Simulation summary

tetragonal Al₃AuPr (I4mm, #107)
functional: TM
density of states within about 0.2 eV of the Fermi level: 0.665 states/eV per atom
spin polarisation near the Fermi level: 51.45 %
largest spin moment on one atom: 2.010 μB

Fe6Si (R-3m), at 7.5 GPa
functional: DFT (PBEsol)
lattice constant a: 3.878 Å
lattice constant c: 16.79 Å
density: 8.272 g/cm³
mean distance to the nearest neighbour: 2.368 Å
shortest distance from Fe to its first shell of neighbours: 2.365 Å
longest distance from Fe to its first shell of neighbours: 2.426 Å

monoclinic C₄H₈N₂S₂ (C2/c, #15), pressurized to 6 GPa
functional: HSE06+D3
mean electron effective mass: 1.56 electron masses

orthorhombic CuUKS₃ (Cmcm, #63), ε_[001] = +1%, uniaxial
functional: CHGNet 0.3.0 (machine-learned potential)
energy relative to the unstrained cell: 0.345 meV/atom
uniaxial stress, positive in tension: 0.491 GPa

tetragonal Al₈Co (I4/mmm, #139)
functional: SevenNet-0 (machine-learned potential)
remark: without LO-TO splitting
highest zone-center phonon frequency: 289 cm⁻¹

trigonal Bi₃NiCo₂La₉ (P3̄m1, #164), ε_[11̄00] = -2.4%, uniaxial
functional: r2SCAN meta-GGA
mean transverse strain: 0.966 %

trigonal Pt₈Co₂MnFe (P3̄1m, #162)
functional: DFT (PBEsol)
volume: 14 Å³ per atom

tetragonal ScAsS₄ (I4̄, #82)
functional: HISS+SOC
lowest optical phonon at the zone centre (negative if imaginary): 75.76 cm⁻¹

rhombohedral AlLuH₆ (R3̄m, #166), pressurized to 6 GPa
functional: optPBE-vdW
calculated smallest direct gap: 3.008 eV

SrMnNiGe2 (C2)
functional: r2SCAN meta-GGA
volume: 19 Å³ per atom

orthorhombic AlGa₃N₃P (Imm2, #44), Cm ordered phase, 42% dissimilar pairs
functional: r2SCAN meta-GGA
volume: 13 Å³ per atom

tetragonal TaBAsO (P4/nmm, #129)
functional: r2SCAN meta-GGA
calculated band gap: 0.0 eV